RbMgSbBr6 (space group P312) was studied in r²SCAN+D3(BJ)-ATM (remark: doubtful), where its direction-averaged hole mass mh (harmonic mean) equals 7.863 m_e.
B7P3As2Sb2 (space group R3m) was studied in r²SCAN (remark: without LO-TO splitting), where its ω_max(Γ) equals 796 cm⁻¹.
In4AlSb5 (space group R3m) was studied in BLYP+D3(BJ), where its V/N equals 34 Å³ per atom.
RbLiTeCl6 (space group P312) was studied in r²SCAN+D3(BJ), where its electron band mass equals 1.66 m_e.
Within OFR2, Sr2Ni3 (space group P-3m1) is found to have a density of states within about 0.2 eV of the Fermi energy of 0.863 states/eV per atom.
Within MACE-MPA-0 (machine-learned potential), LaIrRh (space group Imma) is found to have an incompressibility of 154 GPa.
Within mBEEF, BaSrMo2O8 (space group Pm) is found to have a formation energy of -2.8 eV/atom.
Cd5ZnSSe5 (space group R3) (+1% (0001) biaxial strain) was studied in Stillinger-Weber (force field), where its lowest q = 0 optical phonon frequency ν_opt (minus sign if imaginary) equals 77.75 cm⁻¹.
Within PET-MAD-S 1.6 (machine-learned potential), NbW3 (space group P4/mmm) is found to have a shear modulus (VRH average) of 102.8 GPa, an aggregate Young's modulus Y (VRH) of 263.3 GPa, a single-crystal elastic constant C11 of 335.3 GPa, a single-crystal elastic constant C12 of 134.0 GPa, a single-crystal elastic constant C13 of 131.5 GPa and a single-crystal elastic constant C33 of 342.8 GPa.
TiNbW2N4 (space group Amm2) was studied in AM05, where its density of states within about 0.2 eV of the Fermi energy equals 0.274 states/eV per atom.
β-BaZn2As2 (space group I4/mmm) was studied in rSCAN, where its density of states within about 0.2 eV of the Fermi energy equals 0.015 states/eV per atom.
Within r²SCAN, B3 BeS (uniaxial strain ε = -1% along [110]) is found to have a ρ of 2.372 g/cm3, a mean nearest-neighbour (NN) spacing of 2.102 angstrom, a min. Be–1NN distance of 2.102 angstrom, a distance from Be to its farthest first-shell neighbor of 2.110 angstrom and a mean transverse strain ε_trans of 0.198 %. In the lab, unstrained BeS (ZnS type, F-43m) shows a density of 2.36 g/cm³.
BeCd6SeTe6 (space group R3m) was studied in r²SCAN, where its electron band mass equals 0.12 m_e.
Within rMS-RPBEl, LuCu2 (space group Fd-3m) is found to have a density of states within about 0.2 eV of the Fermi energy of 0.699 states/eV per atom.
ScAlSn (space group Cmcm) was studied in WC, where its V/N equals 21 Å³ per atom.
Within optB86b-vdW, WS (space group I4_1md) is found to have a V/N of 15 Å³ per atom.
Sb2S2Te (space group R-3m) (+1.5% (0001) biaxial strain) was studied in PET-OMAD-S+D3(BJ) (machine-learned potential), where its strain energy equals 2.448 meV atom⁻¹ and its average in-plane stress (tensile positive) equals 1.001 GPa.
ScNaS2 (space group R-3m) (using the ScInS2 cell parameters) was studied in MS-PBEl, where its calculated E_gap equals 2.1 eV.
Within LDA, Cu3In2GaTe6 (space group Cm) (remark: doubtful: it includes the strain energy of another functional's geometry) is found to have an excess enthalpy over a mechanical mixture of R3m CuGaTe2 and R3m CuInTe2 of 0.249 meV atom⁻¹.
NbPt2Se4Te2 (space group C2/m) was studied in optPBE-vdW, where its density of states within about 0.2 eV of the Fermi energy equals 0.822 states/eV per atom.
Within HSE, H4ZnO2Br2 (space group C2/m) is found to have a calculated Eg^dir of 4.663 eV.
Within MS-PBEl, AgInSeTe (space group I2_12_12_1) is found to have a V/N of 31 Å³ per atom.
In2Al5Sb4As3 (space group R3m) (at 1 GPa) was studied in HSE (remark: without LO-TO splitting), where its ω_max(Γ) equals 379 cm⁻¹.
GaAl2Sb3 (space group I-4m2) was studied in HSE, where its calculated E_gap equals 1.4 eV.
VMoNi10 (space group P-1) was studied in LDA (remark: doubtful: it includes the strain energy of another functional's geometry), where its formation energy equals -0.1 eV/atom.
Within r²SCAN, ordered K0.5Rb0.5Au (space group P4/mmm) is found to have a V/N of 32 Å³ per atom.
Within r²SCAN, bcc K (+2% (001) biaxial strain) is found to have a ρ of 0.838 g/cm3, a mean nearest-neighbour (NN) spacing of 4.653 angstrom, a min. K–1NN distance of 4.653 angstrom, a distance from K to its farthest first-shell neighbor of 4.653 angstrom and a strain perpendicular to the (001) plane of -2.603 %. Experimentally, unstrained K (Im-3m) has a density of 860 kg/m³ (at STP).
Within r²SCAN, Ni2AuPb (space group Fm-3m) is found to have a single-crystal elastic constant C44 of 53.07 GPa and an isotropic Poisson ratio (VRH) of 0.407.
Cs4ZnSb2 (space group R-3m) was studied in GGA-PBEsol, where its incompressibility equals 11 GPa.
LaAuGa3 (space group I4mm) (using the LaNiGa3 cell parameters) was studied in AM05, where its density of states within about 0.2 eV of the Fermi energy equals 0.253 states/eV per atom.
Within N12, GaNbF6 (space group Fm-3m) is found to have a V/N of 23 Å³ per atom.
Within GGA-PBEsol, Zr2TiZn (space group P4/mmm) is found to have a single-crystal elastic constant C13 of 97.18 GPa, a single-crystal elastic constant C33 of 138.7 GPa, a single-crystal elastic constant C44 of 66.89 GPa, an isotropic Poisson ratio (VRH) of 0.336, a longitudinal acoustic velocity (polycrystalline average) of 4.970 km/s and a shear sound speed (polycrystalline) of 2.468 km/s.